{"compound": "delafossite CuGaO2", "space_group": "R-3m", "method": "r²SCAN", "directionally averaged linear thermal expansion coefficient α_L at 100 K [ppm/°C]": 2.4, "directionally averaged linear thermal expansion coefficient α_L at 200 K [ppm/°C]": 5.2, "directionally averaged linear thermal expansion coefficient α_L at 300 K [ppm/°C]": 6.9, "directionally averaged linear thermal expansion coefficient α_L at 400 K [ppm/°C]": 7.7, "directionally averaged linear thermal expansion coefficient α_L at 500 K [ppm/°C]": 8.2, "directionally averaged linear thermal expansion coefficient α_L at 700 K [ppm/°C]": 8.7}
{"compound": "chalcopyrite copper gallium diselenide", "method": "r²SCAN", "directionally averaged linear thermal expansion coefficient α_L at 100 K [ppm/°C]": 5.6, "directionally averaged linear thermal expansion coefficient α_L at 200 K [ppm/°C]": 8.9, "directionally averaged linear thermal expansion coefficient α_L at 300 K [ppm/°C]": 9.8, "directionally averaged linear thermal expansion coefficient α_L at 400 K [ppm/°C]": 10.1, "directionally averaged linear thermal expansion coefficient α_L at 500 K [ppm/°C]": 10.2, "directionally averaged linear thermal expansion coefficient α_L at 700 K [ppm/°C]": 10.4, "lab value": "linear thermal expansion coefficient = 13 10⁻⁶/K (chalcopyrite, along a)"}